With r²SCAN, we obtain for the 99Ru Mössbauer spectrum of TaRu5 in P-62m a mean IS (vs. metallic Ru) of 0.02 mm/s.
With r²SCAN, we obtain for the Mössbauer hyperfine parameters of 99Ru in Ru5ZnSi4 in P4/mmm, no. 123 a mean IS (vs. metallic Ru) of -0.45 mm/s.
With r²SCAN, we obtain for the Mössbauer hyperfine parameters of 99Ru in Y4Ru3Rh in P4/mmm, no. 123 a mean IS (vs. metallic Ru) of -0.21 mm/s.
With r²SCAN, we obtain for the Mössbauer hyperfine parameters of 99Ru in FeRu3Ga2 in P4/mmm, no. 123 a mean IS (vs. metallic Ru) of -0.43 mm/s.
Calculations on the Mössbauer hyperfine parameters of 99Ru in Sc2Ru5SiB2 in P4/mbm, no. 127 with r²SCAN yield a mean IS (vs. metallic Ru) of -0.23 mm/s.
Calculations on the 99Ru Mössbauer spectrum of Y4Ru3Au in P4/mmm with r²SCAN yield a mean IS (vs. metallic Ru) of -0.15 mm/s.
Calculations on the Mössbauer hyperfine parameters of 99Ru in Sc2Ru5B2As in P4/mbm, no. 127 with r²SCAN yield a mean IS (vs. metallic Ru) of -0.30 mm/s.
Calculations on the 99Ru Mössbauer spectrum of MgRu6Si5 in Immm with r²SCAN yield a mean IS (vs. metallic Ru) of -0.44 mm/s.
With r²SCAN, we obtain for the 99Ru Mössbauer spectrum of Y5Ru4In in P4/mmm a mean IS (vs. metallic Ru) of -0.18 mm/s.
Calculations on the Mössbauer hyperfine parameters of 99Ru in Sc2NbRu5B2 in P4/mbm, no. 127 with r²SCAN yield a mean IS (vs. metallic Ru) of -0.13 mm/s.
With r²SCAN, we obtain for the 99Ru Mössbauer spectrum of Nb3Ru4Ge in R-3m a mean IS (vs. metallic Ru) of -0.22 mm/s.
Calculations on the 99Ru Mössbauer spectrum of WRu2Ir in Amm2 with r²SCAN yield a mean IS (vs. metallic Ru) of -0.02 mm/s.
Calculations on the Mössbauer hyperfine parameters of 99Ru in Ti5Ru6Zn in Immm, no. 71 with r²SCAN yield a mean IS (vs. metallic Ru) of -0.07 mm/s.
Calculations on the 99Ru Mössbauer spectrum of Sc6Ru7Ga16 in Fm-3m with r²SCAN yield a mean IS (vs. metallic Ru) of -0.35 mm/s.
Calculations on the Mössbauer hyperfine parameters of 99Ru in Hf4Ru3Rh in Pmmm, no. 47 with r²SCAN yield a mean IS (vs. metallic Ru) of -0.11 mm/s.
Calculations on the Mössbauer hyperfine parameters of 99Ru in Zr4Ru3Rh in Pmmm, no. 47 with r²SCAN yield a mean IS (vs. metallic Ru) of -0.05 mm/s.
Calculations on the 99Ru Mössbauer spectrum of Sc2Ru5InSi2 in P4/mbm with r²SCAN yield a mean IS (vs. metallic Ru) of -0.43 mm/s.
With r²SCAN, we obtain for the 99Ru Mössbauer spectrum of Ru5Pt in Amm2 a mean IS (vs. metallic Ru) of -0.04 mm/s.
Calculations on the Mössbauer hyperfine parameters of 99Ru in ZrRu6Al5 in Immm, no. 71 with r²SCAN yield a mean IS (vs. metallic Ru) of -0.37 mm/s.
With r²SCAN, we obtain for the Mössbauer hyperfine parameters of 99Ru in ZrNb4Ru5 in P4/mmm, no. 123 a mean IS (vs. metallic Ru) of 0.02 mm/s.
Calculations on the Mössbauer hyperfine parameters of 99Ru in La5Ru19P12 in P-62m, no. 189 with r²SCAN yield a mean IS (vs. metallic Ru) of -0.42 mm/s.
Calculations on the Mössbauer hyperfine parameters of 99Ru in Sc6Ru5Rh in Immm, no. 71 with r²SCAN yield a mean IS (vs. metallic Ru) of -0.13 mm/s.